DFT results

| compound | space group | case | theory | remark | result |
|---|---|---|---|---|---|
| Nb replacing Ti at the 180° (110) DW in tetragonal-phase PbTiO3 | - | with a and b clamped to SrTiO3, charge +1, defect at (0.5, 0.5, 0.5) of the non-polar parent's cell, one defect per 91 Å² of wall | LDA on r2SCAN+rVV10 geometries | not checked against measurements; may not be converged with the cell's length | domain-wall motion barrier without the defect, for the same wall area 0.373 eV |
| fluorinated wurtzite ZnO (10-10) surface with an F coverage of 11.9 nm⁻² | - | ligand transfer F* + SiHCl(CH3)2 → H* + SiFCl(CH3)2, which hands H to a top Zn atom (originally bonded to 4 F and 1 O), 1.34 nm² cell | rev-vdW-DF2//r2SCAN+rVV10 | not checked against measurements; the surface is metastable, as it has a lower form | adsorption energy E_ads prior to reaction, with negative values for exothermic adsorption -0.45 eV; reaction energy ΔE = E(separated products) − E(separated reactants), lowest-energy surface structure found -0.46 eV |
| H interstitial in amorphous In-Ga-Zn-O (In:Ga:Zn = 3:2:1) | - | 174-atom sample no. 7 | DD-PBE0 | a learned potential made the glass; not checked against measurements | energy below the CB edge at which the formation energies of the most stable +1 site and the most stable -1 site cross (hydride only for charge -1) -0.75 eV; trap depth below EC of the (+1/-1) level, with the energetically preferred site taken for each charge -0.28 eV |
| amorphous Ga2O3 | - | O atom (bonded to 3 Ga; 2.30 Å from the defect) at interstitial H (charge -1; as a hydroxyl; nearest metals Ga at 2.4 Å, Ga at 2.4 Å, Ga at 2.8 Å, Ga at 3.2 Å and Ga at 3.4 Å) | DFT (r2SCAN) | such values missed their lab check; a learned potential made the glass; metals trap two of the electrons, and in HSE06 such forms are almost never as stable as charge +1; includes a lasting rearrangement of the glass | ¹⁷O QCC (C_Q) 5.38 MHz; asymmetry parameter η of the electric field gradient tensor 0.42 |
| the gas-phase dissociation Zn(MeCp) → Zn + MeCp | - | - | CCSD(T)//ωB97X-D3(BJ) | not checked against measurements | ΔE_diss(0 K) 0.86 eV |
| clean (0001) surface of ruthenium | - | band of the in-plane vibration of H bonded to three Ru (2 modes per cell) at the reacting site before the step F* + H* → HF (earlier: HF dissociates at a bond to H), 1.0 nm² cell | r2SCAN+rVV10 | such values missed their lab check in r2SCAN+rVV10 | harmonic frequency ω of the band's lowest-frequency mode 791 cm-1; ω_harm (highest mode of the band) 816 cm-1 |
| gaseous TiCpF2 | - | name: (cyclopentadienyl)difluorotitanium | PBE0-D3(BJ)//ωB97X-D3(BJ) | not checked against measurements | vertical IE 7.87 eV; first adiabatic ionization energy 7.72 eV; vertical electron affinity 0.21 eV |
| orthorhombic antipolar HfO2 (space group No. 61, Pbca) containing silicon on 9.38% of its cation sites | - | stress-free, one quasi-random Hf29Si3O64 cell | HSE06 on r2SCAN+rVV10 geometries | not checked against measurements; the polar phase is strongly distorted | energy difference from the polar Pca2_1 phase, E − E(Pca2_1) 49.4 meV per formula unit |
| β-Si3N4 | P63/m | vacancy of N, on the N site with 3 Si neighbours at a mean 1.73 Å, net spin 1 μB at charge +2 and 0 μB at charge +1 | DFT (r2SCAN) | one charge is never the lowest (negative U); one charge would lose its carrier to a band; from an extrapolated curve; such values missed their lab check | lattice relaxation energy in charge state +2, starting from the relaxed structure of charge state +1 1.18 eV; Huang–Rhys factor in charge state +2, starting from the geometry of charge state +1 32 |
| model ruthenium native oxide, disordered RuO2 on Ru(0001), OH density 3.8 per nm² | - | tetrakis(dimethylamido)hafnium adsorbed on a full inhibitor layer of acetic acid (bound by AcOH + OH* → C2H3O2* + H2O; 3.8 per nm²), 1.57 nm² cell | optB88-vdW//r2SCAN+rVV10 | not checked against measurements; its electronic state is in doubt; one patch of a glass that a learned potential made | adsorption energy for molecular (undissociated) adsorption, negative if favorable -1.46 eV |
| periclase (MgO) | - | - | PBEsol (partly with r2SCAN force constants) + Boltzmann transport (3- and 4-phonon scattering) | not checked against measurements | isotopically pure lattice thermal conductivity at 300 K 62.1 W/mK |
| amorphous Al2O3 with 7.2 OH per 100 Å² of surface | - | reaction CHO2* + H2 → HCOOH + H* at a full inhibitor layer of HCOOH (bound by HCOOH + OH* → CHO2* + H2O; 4.5 per nm²), 1.11 nm² cell, gas at 10 Pa | transition-state theory on r2SCAN+rVV10 | this method missed its lab check on layers' densities and losses; one patch of a glass that a learned potential made; the loss may only thin the layer; the slab has a lower form | log10 of the net turnover frequency in s⁻¹ at 150 °C, neglecting competing reactions -20.1; log10 of the net turnover frequency in s⁻¹ at 250 °C, neglecting competing reactions -14.8; log10 of the net turnover frequency in s⁻¹ at 350 °C, neglecting competing reactions -11.2; log10 of the net turnover frequency in s⁻¹ at 450 °C, neglecting competing reactions -8.7 |
| ZrO2:Be (Pca2₁, 3.12% cation-site substitution, 1.56% of O sites vacant for charge balance) | - | (001) film at 0% biaxial strain, one quasi-random Zr31BeO63 cell | DFT-PBEsol | not checked against measurements | a 5.253 Å; b-axis lattice parameter 5.069 Å; c-axis lattice constant 5.066 Å |
| ZrO2:Al (Pca2₁, 6.25% cation-site substitution, 1.56% of O sites vacant for charge balance) | - | clamped to the polar phase's (111) plane at +1% biaxial strain, in its own lowest orientation, one quasi-random Zr30Al2O63 cell | r2SCAN+rVV10 | - | crystal volume per cation-sublattice site 33.90 Å3; mean in-plane stress (tensile positive) 2.4 GPa |
| amorphous SiO2 slab with an areal density of 4.1 OH per nm² | - | etch step (*O)3Si(OH) + FNO(g) → (*O)3SiF + OH(NO)(g) (FNO replacing OH), at a site where one Si atom starts bonded to O at 1.59, O at 1.61, O at 1.64, O at 1.65 Å, 1.45 nm² cell | rev-vdW-DF2//r2SCAN+rVV10 | not checked against measurements; one patch of a glass that a learned potential made; one site of one small amorphous model; the surface is metastable, as it has a lower form | adsorption energy E_ads prior to reaction, with negative values for exothermic adsorption -0.49 eV; ΔE (separated reactants → separated products) -0.47 eV; reaction energy before product desorption, relative to the separated reactants -0.58 eV; energy to desorb the gaseous product 0.11 eV |
| ZrO2:Y (Pca2₁, 6.25% cation-site substitution, 1.56% of O sites vacant for charge balance) | - | clamped to the polar phase's (001) plane at 0% biaxial strain, in its own lowest orientation, one quasi-random Zr30Y2O63 cell | r2SCAN+rVV10 | not checked against measurements | calculated bandgap energy (counting any defect levels) 3.7 eV |
| isolated neutral Te–Cs diatomic system | - | lowest electronic state found, classical scattering by the repulsive part of the potential, by centre-of-mass energy | scalar-relativistic MP2 | not checked against measurements | momentum-transport cross section for collisions at 100 eV 6.48 Å²; momentum-transport cross section for collisions at 300 eV 3.99 Å² |
| Ti7O13 | P-1 | - | rev-vdW-DF2 | not checked against measurements; has imaginary modes; open d shells are described poorly without a U | ΔfH at T = 298 K, harmonic, referenced to Ti(s) + O2(g) at p(O2) = 1 bar -3.176 eV per atom |
| O vacancy close to the Ge(001)/HfO2 interface | - | 0.4 Å into the amorphous HfO2 from interface 1, the upper (001) face of Ge against HfO2, total charge +1, reaction: H in the O vacancy → the vacancy + H on a nearby anion | DFT (r2SCAN) | one path at one site in one model; may include a change elsewhere in the stack; only H's modes are counted; not checked against measurements | ZPE correction to the forward barrier (H) -0.048 eV; ZPE correction to the forward barrier (D) -0.034 eV; zero-point contribution to the barrier of the back reaction with hydrogen -0.197 eV; zero-point energy correction to the reverse barrier for deuterium -0.139 eV; ΔZPE of reaction for H 0.150 eV; ΔE_ZPE (reaction, D) 0.106 eV |
| InP | F-43m | substitutional Se solute on the P site at a coherent (111) twin boundary, a rotation twin, charge +1 | r2SCAN (VASP) | not checked against measurements; uncertain by about 0.005 eV from the potential step across the fault | dopant segregation energy at the site closest to the fault plane, taken from the side of the polar fault with the lower dopant energy, negative values meaning segregation is favored -0.009 eV |
| interstitial O in amorphous In-Ga-O with an In/Ga atomic ratio of 3/1 | - | at a site where it rests at charge 0 as a peroxide ion, with O bonded to Ga at 2.04 Å, In at 2.14 Å, and O bonded to In at 2.16 Å, In at 2.32 Å, In at 2.40 Å | hybrid DFT (HSE06) | a learned potential made the glass; not checked against measurements, and a related check on crystals missed; a single hole may be bound too weakly; one site in one model | (-/0) defect level below the bottom of the conduction band -0.07 eV; (2-/-) defect level below the bottom of the conduction band 0.99 eV; (-/0) defect level above the top of the valence band 2.36 eV; (2-/-) defect level above the top of the valence band 1.30 eV |
| bare NiSi(010), in the setting Pnma, whose b is the shortest axis | - | F atom (bonded to Mo; 4.3 Å above the adsorbate-free surface's top heavy atom; one of 2 alike) of intact adsorbed MoF6, coverage 0.89 per nm² | r2SCAN on r2SCAN+rVV10 geometries | the thin slab distorts; the surface is metastable, as it has a lower form; partly dissociated, with a bond stretched by over 18%; at best metastable, as a reacted form is lower; a charge-transfer final state, so the main line may lie higher | F Bader charge (core-hole state, incl. hole charge) 0.03 e; increase in the adsorbate's Bader electron population with the core hole (an overestimate of the charge transfer) 0.74 |
| charge-compensated Ba-doped tetragonal ZrO2 (P42/nmc) with Ba on 3.12% of cation sites and vacancies on 1.56% of O sites | - | clamped to the polar phase's (001) plane at +1% biaxial strain, in its own lowest orientation, one quasi-random Zr31BaO63 cell | DFT (r2SCAN) | not checked against measurements; the tetragonal cell is distorted, and is tetragonal only on average | short lattice constant of the pseudocubic cell 5.116 Å; median of the three pseudocubic lattice parameters 5.125 Å; longest pseudocubic lattice parameter 5.361 Å |
| low-density a-InGaZnO4 model with ρ = 5.53 g·cm⁻³ | - | H atom (of a hydroxyl; nearest O at 0.982 and 1.77 Å; its O has In at 2.20 Å (which has 4 O), In at 2.38 Å (6 O), In at 2.50 Å (5 O)) at interstitial H (charge -1; as a hydroxyl; nearest metals Ga at 2.4 Å, In at 2.6 Å, In at 2.8 Å, Ga at 2.8 Å and In at 2.8 Å) | LAK on r2SCAN geometries | such values missed their lab check, which had only other elements; a learned potential made the glass; the structure isn't a minimum in HSE06; metals trap two of the electrons, and in HSE06 such forms are almost never as stable as charge +1; includes a lasting rearrangement of the glass | C_Q (e²qQ/h) of ²H 0.237 MHz; asymmetry parameter η of the electric field gradient tensor 0.07 |